{"compound": "TaMoS₂Se₂", "space_group": "P6̄m2", "system": "-3% biaxial strain parallel to (0001)", "method": "PBE+D3(BJ)", "volume [Å³/atom]": 18.3}
{"compound": "CuNi₂O₄", "space_group": "Fd3̄m", "method": "DFT-PBEsol", "net magnetic moment [μB/atom]": 0.09}
{"compound": "SbNbF₈", "space_group": "Cmmm", "method": "PBE+D3(BJ)", "lattice constant a [Å]": 5.835, "lattice constant b [Å]": 7.813, "lattice constant c [Å]": 6.379, "density [g/cm³]": 4.187, "mean distance to the nearest neighbour [Å]": 1.954}
{"compound": "Sn₄S₅Se₃", "space_group": "R3m", "method": "DFT-PBE", "remark": "doubtful", "hole mass (harmonic mean over directions) [m_e]": 1.178}
{"compound": "WTiMo₂Te₈", "space_group": "P3m1", "method": "DFT (r2SCAN)", "remark": "doubtful: it includes the strain energy of another functional's geometry", "formation energy [eV/atom]": -0.33}
{"compound": "Zr₃GeO₈", "space_group": "P4̄3m", "method": "LAK", "formation energy [eV/atom]": -3.35}
{"compound": "α-BaSnP₂O₈", "system": "uniaxial strain ∥ [001]: +2.4%", "method": "r2SCAN+D3(BJ)-ATM", "mean electron effective mass [m_e]": 0.62}
{"compound": "PdFe", "space_group": "Pm3̄m", "system": "with the lattice vectors of CoFe", "method": "SevenNet-l3i5 (machine-learned potential)", "remark": "without LO-TO splitting", "highest zone-center phonon frequency [cm-1]": 225}
{"compound": "rock-salt scandium nitride", "space_group": "Fm3̄m", "system": "uniaxial strain ∥ [001]: +2%", "method": "AM05", "energy relative to the unstrained cell [meV/atom]": 4.779, "uniaxial stress, positive in tension [GPa]": 6.697}
{"compound": "Cu₃AsS₄", "space_group": "Pmn2₁", "system": "-1.6% biaxial strain parallel to (001)", "method": "PBEsol+D3(BJ)", "energy relative to the unstrained cell [meV/atom]": 4.603, "mean in-plane stress, positive in tension [GPa]": -2.701}
{"compound": "Pb₃STe₂", "space_group": "I4/mmm", "system": "+1.6% (001) biaxial strain, out-of-plane dimension fixed", "method": "DFT-PBE", "mean electron effective mass [m_e]": 0.18}
{"compound": "silicon-I", "method": "hybrid DFT (HSE06)", "calculated smallest direct gap [eV]": 3.322, "measured": "smallest direct gap 3.3 eV (approximate direct optical transition threshold)"}
{"compound": "SnGeSi₄N₈", "space_group": "Pm", "system": "-3% (001) biaxial strain, out-of-plane dimension fixed", "method": "DFT-PBE", "mean distance to the nearest neighbour [Å]": 1.749, "shortest distance from Ge to its first shell of neighbours [Å]": 1.819, "longest distance from Ge to its first shell of neighbours [Å]": 1.842}
{"compound": "ScInO₃", "space_group": "R32", "method": "SevenNet-l3i5 (machine-learned potential)", "shear modulus (Hill average) [GPa]": 64.43, "Young's modulus (Hill average) [GPa]": 170.8, "elastic constant C11 [GPa]": 268.0, "elastic constant C12 [GPa]": 141.1, "elastic constant C13 [GPa]": 111.9, "elastic constant C33 [GPa]": 219.3}
{"compound": "Ge₄SSeTe₂", "space_group": "P1", "method": "DFT (r2SCAN)", "remark": "doubtful: it includes the strain energy of another functional's geometry", "energy relative to the Pm order with 33% unlike pairs [meV/atom]": 1.039}
{"compound": "BiScO₃ (bismuth scandate)", "space_group": "Pm3̄m", "system": "external pressure of 5 GPa", "method": "DFT-PBEsol", "lowest optical phonon at the zone centre (negative if imaginary) [cm⁻¹]": -234.6, "birefringence (extraordinary less ordinary index)": 0.000}
{"compound": "SnSi₇C₈", "space_group": "Cm", "method": "DFT (r2SCAN)", "calculated band gap [eV]": 1.97}
{"compound": "SrTiN₂", "space_group": "P4/nmm", "system": "external pressure of 20 GPa", "method": "DFT-PBEsol", "remark": "doubtful", "mean electron effective mass [m_e]": 0.15}
{"compound": "W₂Mo₃N₅", "space_group": "P6̄m2", "method": "PET-MAD-S 1.6 (machine-learned potential)", "bulk modulus [GPa]": 298}
{"compound": "ZrSn2PtSe8", "space_group": "C2/m", "system": "+3% shear strain between [001] and [010]", "method": "DFT-PBEsol", "energy relative to the unstrained cell [meV/atom]": 0.966, "shear stress [GPa]": 0.412}
{"compound": "TaMo₃S₆Se₂", "space_group": "Imm2", "system": "uniaxial strain ∥ [100]: +2%", "method": "PBE+D3(BJ)", "remark": "doubtful", "density of states within about 0.4 eV of the Fermi level [states/eV per atom]": 0.237}
{"compound": "BaBiS2F", "space_group": "P4/nmm", "system": "on the lattice of SrBiS2F", "method": "HSE06@PBE", "remark": "doubtful", "calculated smallest direct gap [eV]": 1.212}
{"compound": "BaSnF₆ (barium hexafluorostannate)", "space_group": "R3̄", "system": "+1.5% biaxial strain parallel to (0001)", "method": "DFT-PBEsol", "mean electron effective mass [m_e]": 0.62}
{"compound": "WSSe", "system": "sheet, +1% biaxial strain in its plane", "method": "Stillinger-Weber (force field)", "energy relative to the unstrained cell [meV/atom]": 2.762, "mean in-plane stress, positive in tension [N/m]": 1.454}